{"formula": "HfNiGe", "sg": "F-43m", "xc": "r2SCAN meta-GGA", "shear modulus [GPa]": 92.9, "Young's modulus E [GPa]": 233, "Poisson's ratio": 0.25, "ρ_calc [g/cm^3]": 10.4, "hydrostatic bulk modulus [GPa]": 157, "universal anisotropy factor A_U": 0.01}
{"formula": "BaMgS2", "sg": "Pmmn", "xc": "r2SCAN+rVV10", "effective electron mass in the a direction [m_0]": 0.33, "electron effective mass along b [m_0]": 0.51, "c-axis electron effective mass [m_0]": 0.88}
{"formula": "Hf3FeRu4", "sg": "P4/mmm", "xc": "r2SCAN meta-GGA", "d_NN(Fe–Ru) [Å]": 2.67, "d_NN(Hf–Ru) [Å]": 2.75}
{"formula": "Ti3W(PO4)6", "sg": "R3", "xc": "r2SCAN meta-GGA", "shear modulus [GPa]": 43.4, "Young's modulus E [GPa]": 106, "Poisson's ratio": 0.22, "ρ_calc [g/cm^3]": 3.25, "hydrostatic bulk modulus [GPa]": 61.1, "universal anisotropy factor A_U": 1.5}
{"formula": "K2SeF6", "sg": "P-3m1", "xc": "r2SCAN meta-GGA", "average Bader volume per K atom [Å³]": 18.6, "average Bader volume per Se atom [Å³]": 9.5, "average Bader volume per F atom [Å³]": 14.6}
{"formula": "CaMn2Bi2", "sg": "P-3m1", "xc": "r2SCAN+rVV10 shifted to the HSE06 gap", "n_⊥c (λ = 589 nm)": 3.84, "refractive index along the c axis at 589 nm": 4.71}
{"formula": "YNiZn4", "sg": "P-6m2", "xc": "r2SCAN meta-GGA", "real part ε_1 of the complex permittivity for 633 nm light": -2.7, "Im(ε) at 633 nm": 14}
{"formula": "Ba4P2Se", "sg": "I41/amd", "xc": "r2SCAN+rVV10", "elastic constant C11 [GPa]": 46.1, "elastic constant C12 [GPa]": 42.3, "elastic constant C13 [GPa]": 10.5, "elastic constant C33 [GPa]": 23.8, "elastic constant C44 [GPa]": 9.6, "elastic constant C66 [GPa]": 11.8}
{"formula": "KInF4", "sg": "Pnma", "xc": "r2SCAN meta-GGA", "B_0 [GPa]": 31}
{"formula": "Nd2CoPtO6", "sg": "P21/c", "xc": "r2SCAN+U", "effective hole mass along a direction tilted 18° from the normal to the a–b plane [m_0]": 1.4, "hole effective mass along b [m_0]": 2.7, "hole effective mass at 18 degrees from the crystallographic a direction [m_0]": 3.2}
{"formula": "La4Cu3Sb8", "sg": "I-42m", "xc": "r2SCAN+rVV10", "L* (CIELAB colour)": 71, "CIELAB a*": 0.00, "color parameter b*": -1, "chroma (C*_ab)": 1}
{"formula": "Zr3NiIr2Zn2Al", "sg": "Amm2", "xc": "r2SCAN meta-GGA", "wavelength of the reflectance dip [nm]": 660, "reflectance at the dip [%]": 53}